## OH-terminated amorphous Al2O3 (7.2 OH nm⁻²), MoCl5 adsorbed on a full inhibitor layer of butyl(dimethylamino)dimethylsilane (bound by SiMe2(nBu)(NMe2) + H* → SiC6H15* + C2H7N; 2.7 per nm²), less one molecule per cell,, cell footprint 1.11 nm²
transition-state theory on rev-vdW-DF2//r2SCAN+rVV10 results
remark: not checked against measurements; one patch of a glass that a learned potential made; the reference layer relaxed to a lower form; the slab has a lower form; with estimated vibrations
Arrhenius desorption activation energy of the intact molecule at 400 °C: 0.98 eV
lg(k_des/s⁻¹), molecular desorption, T = 250 °C: 9.1
lg(k_des/s⁻¹), molecular desorption, T = 400 °C: 11.2
lg(k_des/s⁻¹), molecular desorption, T = 550 °C: 12.6

## N dopant at the O site of amorphous Ga-Zn-O with cation ratio Ga:Zn = 2:1, charge 0, with N bonded to Ga at 1.88 Å, Zn at 1.98 Å, Ga at 2.01 Å
DFT-r2SCAN results
remark: a learned potential made the glass
AIM charge q(N) of that atom: -1.17 e

## Al3Sc in Pm-3m, S migration by the interstitial mechanism
PBEsol on rescaled r2SCAN geometries results
remark: not checked against measurements
migration barrier for 3D diffusion without ZPE correction: 0.71 eV
ZPE-corrected 3D migration barrier (ZPE from r2SCAN): 0.72 eV

## amorphous In-Ga-Zn-O (In:Ga:Zn = 1:2:1), O atom (bonded to 1 In and 2 Ga at 1.88 to 2.04 Å), defect-free, melt-quenched sample 4
HSE06 on r2SCAN geometries results
remark: such values missed their lab check; a learned potential made the glass
nuclear quadrupole coupling constant C_Q of ¹⁷O: 3.74 MHz

## aqueous cleavage of the Ge-Si bond of Ge(OSiH3)2(SiH3)-SiH3 (a cluster model of SiGe under its native oxide) by HF, 3 additional explicit waters, etchant concentration 1 mol/L, direct mechanism with no adduct formation, alternative to the lowest-energy path located
ωB97M-V/C-PCM//B3LYP-D4 results
remark: this method missed its lab check; ωB97M-V's barriers for Ge and SiGe are far above those from measured etch rates
ΔG‡ at 25 °C (maximum rise in G from the reactants or any prior minimum): 168.6 kJ mol⁻¹

## gaseous WH2Cl, name: chlorodihydridotungsten
PBE0-D3(BJ)//ωB97X-D3(BJ) results
remark: not checked against measurements
VIE: 8.61 eV
first adiabatic ionization energy: 8.44 eV
vertical electron affinity: 1.10 eV
adiabatic electron affinity (AEA): 1.54 eV
anion VDE: 2.14 eV

## gaseous Si(SiH3)2, name: bis(silyl)silicon
ωB97M-V//ωB97X-D3(BJ) results
lowest-energy spin multiplicity: 1

## W(110) (clean surface), HfCl4 adsorbed on a full inhibitor layer of HCOOH (bound by HCOOH → CHO2* + ½ H2; 7.4 per nm²), less one molecule per cell,, cell footprint 1.48 nm²
r2SCAN+rVV10 results
remark: not checked against measurements
adsorption energy for molecular (undissociated) adsorption, negative if favourable: -1.96 eV

## substitutional N at the O site in a-InGaZnO with In:Ga:Zn = 3:2:1, averaged over sites, EF = CBM, ½N2 and ½O2 references
HISS results
remark: a learned potential made the glass; not checked against measurements, and a related check on crystals missed; a single hole may be bound too weakly
formation energy in charge state 0: 4.75 eV

## the gas-phase dissociative ionization e⁻ + MnF2 → MnF + F⁺ + 2 e⁻
B2GP-PLYP-D3(BJ)//ωB97X-D3(BJ) results
remark: not checked against measurements
Eth (thermochemical, 0 K): 22.90 eV

## addition reaction WOCl4 + SiH4 → W(SiH3)(OH)Cl4 in the gas phase
ωB97M-V//ωB97X-D3(BJ) results
remark: not checked against measurements; a species has a lower, rearranged form
ΔHr(T = 298 K): 61.8 kJ mol⁻¹
reaction free energy ΔG at 100 °C and 1 bar: 114.9 kJ mol⁻¹
reaction free energy ΔG at 200 °C and 1 bar: 129.0 kJ mol⁻¹
reaction free energy ΔG at 300 °C and 1 bar: 142.9 kJ mol⁻¹
reaction free energy ΔG at 400 °C and 1 bar: 156.6 kJ mol⁻¹

## single H atom bound to the Rh(111) slab already carrying 2.5 C2H5C5H4 fragments per nm², 1.57 nm² of surface per periodic cell
RPBE//rev-vdW-DF2 results
remark: the same calculation in rev-vdW-DF2 missed its lab check on clean surfaces; the clean surface's cell may differ in width
change in adsorbate binding energy from the clean surface (positive = weakened, negative = strengthened): 0.16 eV

## amorphous In-Ga-Zn-O (In:Ga:Zn = 1:3:2), Zn atom (with a share of the trapped electrons; neighbours O at 1.97 and 2.02 Å; nearest metal In at 2.72 Å; 1.66 Å from the defect) at an O vacancy (charge 0; the missing O was bonded to 1 In, 1 Ga and 1 Zn; nearest metals Zn at 1.7 Å, In at 2.0 Å, Ga at 2.6 Å, Zn at 3.2 Å and Ga at 3.6 Å)
DFT-r2SCAN results
remark: not checked against measurements; a learned potential made the glass; with the core hole its sign may differ
initial-state Zn 1s core-level shift (CLS) from the mean Zn binding energy in the defect-free film: 0.82 eV
defect-induced initial-state shift in the Zn 1s binding energy of the same atom: 0.53 eV

## interstitially incorporated Al in amorphous LaAlO3, charge q = +3, average of all cells
HSE06 on r2SCAN geometries results
remark: not checked against measurements; a learned potential made the glass; a lower path may be missing
barrier to diffuse 10 Å from its lowest-energy site: 3.64 eV

## vapor-phase ligand metathesis of SiHCl3 with Al(CH3)3 giving SiHCl2CH3 and Al(CH3)2Cl
r2SCAN-D4//ωB97X-D3(BJ) results
remark: not checked against measurements
ΔHr(T = 298 K): -94.8 kJ mol⁻¹

## (OH + H)/Si(100)-(2×1) (1 OH and 1 H per dimer, all OH on the same side of the row), reaction O-H* + Ru(EtCp)2 → O-Ru(EtCp)* + EtCpH (Ru(EtCp)2 = bis(ethylcyclopentadienyl)ruthenium) at a full inhibitor layer of (dimethylamino)trimethylsilane (bound by SiMe3(NMe2) + H* → SiC3H9* + C2H7N; 3.4 per nm²), less one molecule per cell,, A = 1.18 nm², P = 10 Pa
transition-state theory on r2SCAN+rVV10 results
remark: not checked against measurements; a higher saddle may lie on the way; a spectator ligand has slipped on or left its metal; an unconfirmed saddle; with estimated vibrations
log10 of the pre-exponential factor for the reaction from the adsorbed state in s⁻¹ at 250 °C: 11.1
base-10 logarithm of the unimolecular rate constant from the adsorbed state in s⁻¹ at 250 °C: -26.1

## P2(ads) on Ru(10-15)
r2SCAN+rVV10//rev-vdW-DF2 results
remark: the same calculation in rev-vdW-DF2 missed its lab check; some starts fell apart, so it may be short-lived
ΔEf [PH3(g)/H2(g) reference]: -4.43 eV

## SiO2(101) surface in the α-cristobalite phase with a silanol number of 4.9 OH/nm² (single silanols), etch step (*NH)(*O)2SiF + H2O(g) → (*NH)(*O)SiF(OH) + *OH (H2O breaking the Si-O back bond; NH in place of one of the site's O neighbours), computational cell spanning 1.63 nm² in the surface plane
r2SCAN+rVV10 results
remark: not checked against measurements
adsorption energy E_ads before reaction (negative = exothermic): -0.70 eV
reaction energy from separated reactants to product: -0.08 eV
reaction energy ΔE at the best site identified (product minus isolated reactants): -0.18 eV

## gas-phase reaction InH2Br → InHBr + H
PBE0-D3(BJ) results
reactant In-H distance to the leaving group: 1.708 Å
summed Wiberg-Mayer bond order to the departing ligand: 0.91
compliance-based force constant of the bond that breaks: 201 N/m
QTAIM charge of the leaving ligand in the reactant: -0.32 e
unrelaxed electronic dissociation energy: 290 kJ mol⁻¹

## the Al adatom on Al-terminated CsCl-type RhAl(210), ideal cut, lowest-energy termination
RPBE + transition-state theory with r2SCAN vibrations results
remark: the same calculation in r2SCAN missed its lab check on pure metals' adatoms
base-10 logarithm of the defect diffusion coefficient (cm²/s) parallel to [001] at 300 °C: -4.8
decimal logarithm of the thickness-weighted surface mass diffusivity δD in cm³/s at 100 °C, [001] direction, in the stoichiometric crystal: -29.7
decimal logarithm of the thickness-weighted surface mass diffusivity δD in cm³/s at 300 °C, [001] direction, in the stoichiometric crystal: -22.9
decimal logarithm of the thickness-weighted surface mass diffusivity δD in cm³/s at 400 °C, [001] direction, in the stoichiometric crystal: -21.0

## Mg_Ti–V_O defect complex at the 180° (100) domain wall in tetragonal BaTiO3, lattice parameters a and b constrained to those of SrTiO3, defect pair with q = 0 at (0.5, 0.5, 0.5) and (0.5, 0.5, 0) in nonpolar parent coordinates, areal pair density 1/(65 Å²), migrating wall held planar
HSE06 on r2SCAN+rVV10 geometries results
remark: not checked against measurements; may not be converged with the cell's length
activation energy for motion of an equal area of pristine domain wall: 0.413 eV

## the gas-phase dissociative electron attachment e⁻ + RhCp(SMe2) → Rh(SMe2) + Cp⁻
r2SCAN-D4//ωB97X-D3(BJ) results
remark: not checked against measurements; a ground state's spin is unsure
Eth (thermochemical, 0 K): 1.57 eV

## SiI2CH3* → SiICH3* + I* on the Si-terminated Mo3Si(110) surface
rev-vdW-DF2 results
Si-I separation at the saddle point for the dissociating bond: 3.33 Å
TS imaginary mode frequency with a frozen slab (absolute value): 86 cm^-1
net Bader charge of the adsorbate at the transition state: -0.35 e
ΔE_ZPE‡ for the forward reaction: -0.02 eV

## monoclinic ZrO2 in P21/c, Mg migration by the interstitial mechanism, path: the lowest for long-range travel, charge +2
DFT-HSE06 results
remark: a rival form or path lies close; not checked against measurements
lowest eigenvalue of the saddle-point elastic dipole tensor relative to the orientation-averaged ground state (positive for lattice expansion): 1.2 eV
middle eigenvalue of ΔP = P_saddle − ⟨P_ground state⟩, with ⟨ ⟩ the average over orientations (positive for lattice expansion): 9.2 eV
highest principal value of the activation elastic dipole tensor (saddle point minus orientation-averaged ground state, positive for expansion): 20.4 eV

## zinc blende GaN with Mg on 8.33% of the cation sites and O on 8.33% of the anion sites, stress-free, one quasi-random Ga44Mg4N44O4 cell
DFT-PBEsol results
remark: not checked against measurements
lattice parameter a: 4.511 Å

## adlayer of atomic Mo on Mo/N-terminated β-Mo2N(001), 1.08 nm² of surface per periodic cell
r2SCAN+rVV10//rev-vdW-DF2 results
remark: not checked against measurements; at best metastable in rev-vdW-DF2
E_form per adsorbate (mean, 20.4 nm⁻², μ_Mo = bulk Mo): 0.57 eV

## Ir(acac)(CO)2 adsorbed on Al/Ir-terminated IrAl(110), acac: acetylacetonate
detailed balance with unit sticking on r2SCAN+rVV10//rev-vdW-DF2 results
remark: the same calculation in rev-vdW-DF2 missed its lab check on binding energies
log10 of the desorption rate constant in s⁻¹ at 200 °C: -14.1
log10 of the desorption rate constant in s⁻¹ at 300 °C: -8.4
log10 of the desorption rate constant in s⁻¹ at 400 °C: -4.4

## metal-insulator-metal stack (amorphous Al2O3, Mo(110) electrodes, O excess of 6.2 atoms/nm²), added Mo atom (bonded to 4 O at 2.03 to 2.17 Å and 2 Mo at 2.52 to 2.97 Å; 1.9 Å into the amorphous Al2O3 from the electrode's outer plane) at Mo on Al's site (1.9 Å into the amorphous Al2O3 from the electrode's outer plane) in a stack
r2SCAN ΔSCF results
remark: atoms' shifts narrowly missed their lab check; one small model of the interface; the stack has a lower, rebuilt form; includes a wider rearrangement of the stack; a final state screened by an electron from the metal, up to 1 eV under the poorly screened one
molybdenum 3d5/2 photoelectron binding energy Eb below the Fermi level, calibrated to one experimental reference line: 228.41 eV
Mo 3d CLS vs. the average BE in the defect-free electrode interior: 0.34 eV

## indium gallium zinc oxide InGaZnO4 in P2/m, No. 10, F_O–Li_Zn center, Ga and Zn ordered in rows, charge +2, spin 1, on the O site with 3 In and 1 Zn at a mean 2.12 Å, about C1 symmetry, nucleus: Ga with 5 O at 1.85 to 2.09 Å, 1.97 Å from the atom with the most spin, mean of 2 alike
DD-PBE0 on HSE06 geometries results
remark: the isotropic part lacks core polarization
A_iso(⁶⁹Ga): -33.2 MHz
⁶⁹Ga anisotropic hyperfine parameter b (A∥ = a + 2b): 0.53 MHz

## polar Pca2₁ phase of ZrO2 with 12.5 cat.% La and compensating vacancies on 3.12% of O sites, (001) film, +2% biaxial strain, one Zr28La4O62 SQS
DFT (LDA) results
remark: not checked against measurements; the polar phase is strongly distorted
average low-frequency dielectric constant at constant strain: 34.5
out-of-plane static dielectric constant at fixed strain: 42.8
mean high-frequency relative permittivity: 5.36
long-axis (a) static dielectric constant, strain-clamped: 24.9
static dielectric tensor component ε22 at constant strain: 36.0
static relative permittivity εr along the polar c-axis at constant strain: 42.8

## La-doped t-ZrO2 (P42/nmc) with 6.25% cation substitution, 1.56% charge-compensating and 1.56% uncompensated O vacancies per O site, unstressed, disorder represented by a single Zr30La2O62 quasirandom cell
DFT-PBEsol results
remark: not checked against measurements
short lattice constant of the pseudocubic cell: 5.100 Å
bpc (apc ≤ bpc ≤ cpc): 5.108 Å
longest pseudocubic lattice parameter: 5.199 Å

## gas-phase reaction HfCl3(OiPr) → HfHCl3 + Me2CO
PBE0-D3(BJ) results
remark: not checked against measurements
298 K reaction enthalpy: 257.1 kJ mol⁻¹
molar reaction entropy Δ_rS_m at 298 K and 1 bar: 162 J/(mol K)